DFT results

Calculations on CoMnAlO4 [P4122] (at 300 K) with r2SCAN+U yield a median mean free path of heat carriers of 88 nm, a median group velocity of heat-carrying phonons of 4.4 km/s and a median phonon lifetime (heat-carrying modes) of 17 ps.
With r2SCAN meta-GGA, we obtain for Ag1 Ge1 Y1 [F$\bar{4}$3m] (for T = 600 K) a 100 × F$_{cubic}$/F$_{harmonic}$ at classical thermal displacements of 23, a % of heat-carrying phonon scattering from 4ph processes of 20 and a 100 × κ$_{C}$/(κ$_{P}$ + κ$_{C}$) of 5.
With HSE06+SOC, we obtain for hole-type charge carriers in O25 Ta9 V1 [I$\bar{4}$] (remark: The holes are so heavy that they may hop rather than move in bands, which the calculation assumes) a Seebeck coefficient at 600 K and a carrier concentration of 1e+18 cm⁻³ of 782 uV/K, a Seebeck coefficient at 600 K and a carrier concentration of 1e+19 cm⁻³ of 584 uV/K, a Seebeck coefficient at 600 K and a carrier concentration of 1e+20 cm⁻³ of 387 uV/K and a Seebeck coefficient at 600 K and a carrier concentration of 1e+21 cm⁻³ of 202 uV/K.
Calculations on Cu1 S4 Sb1 Sn1 [Imma] with r2SCAN meta-GGA yield an average phonon frequency of the Cu atoms of 108 cm^-1, an average phonon frequency of the Sn atoms of 118 cm^-1, an average phonon frequency of the Sb atoms of 106 cm^-1 and an average phonon frequency of the S atoms of 219 cm^-1.
With r2SCAN meta-GGA, we obtain for Cr1 Mg3 N4 [Pmn2$_{1}$] (for T = 300 K) a phononic part of the thermal conductivity for heat flow along the crystallographic a axis of 29 W/mK, a LTC along the b-axis of 23 W/mK and a κ$_{lat}$ (c axis) of 29 W/mK.
Calculations on Mn2 O6 Ti1 [P$\bar{3}$1m] with r2SCAN+U yield a root mean square atomic displacement (Mn, ∥ c, 298 K) of 0.053 angstrom, an rms vibrational amplitude of manganese in a direction perpendicular to c at 298 K of 0.048 angstrom, a root mean square atomic displacement (Ti, ∥ c, 298 K) of 0.057 angstrom, an rms vibrational amplitude of titanium in a direction perpendicular to c at 298 K of 0.062 angstrom, a root mean square atomic displacement (O, ∥ c, 298 K) of 0.064 angstrom and an rms vibrational amplitude of oxygen in a direction perpendicular to c at 298 K of 0.062 angstrom.
Calculations on Ba6 F3 N2 P1 [C2/m] with HSE06 hybrid DFT yield an optical dielectric constant of 4.86, an optical refractive index of 2.20, a linear birefringence of 0.242, a sub-bandgap reflectance of 0.141 and an optical polarizability of 39.5 Å³ per formula unit.
With HSE06+SOC, we obtain for Be1 Hg3 Te4 [P$\bar{4}$3m] a S (undoped, τ ∝ 1/DOS, 600 K) of -496 uV/K and a S (undoped, τ ∝ 1/DOS, 900 K) of -322 uV/K.
With HSE06+SOC, we obtain for hole-type charge carriers in B2 Ba2 Mg1 S6 [C2/m] a Seebeck coefficient at 600 K and a carrier concentration of 1e+18 cm⁻³ of 652 uV/K, a Seebeck coefficient at 600 K and a carrier concentration of 1e+19 cm⁻³ of 454 uV/K, a Seebeck coefficient at 600 K and a carrier concentration of 1e+20 cm⁻³ of 257 uV/K and a Seebeck coefficient at 600 K and a carrier concentration of 1e+21 cm⁻³ of 83 uV/K.
With r2SCAN+rVV10 and r2SCAN, we obtain for Al1 Ga1 Sb2 [P$\bar{4}$m2] (remark: signs depend on the cell's orientation) a piezoelectric matrix element d$_{15}$ (strain-charge form) of 3.6 pC/N and a piezoelectric matrix element d$_{31}$ (strain-charge form) of 1.7 pC/N.
With r2SCAN+U, we obtain for Cr1 Ge1 O5 Y1 [Pbam] (for T = 600 K) a phononic part of the thermal conductivity for heat flow along the crystallographic a axis of 3.3 W/mK, a LTC along the b-axis of 4.8 W/mK and a κ$_{lat}$ (c axis) of 4.2 W/mK.
With r2SCAN meta-GGA, we obtain for Cs2 O13 P3 Sb3 [P$\bar{1}$] (for T = 300 K) a frequency below which phonons contribute 50% of κ$_{L}$ of 26 cm^-1 and a frequency below which phonons contribute 90% of κ$_{L}$ of 228 cm^-1.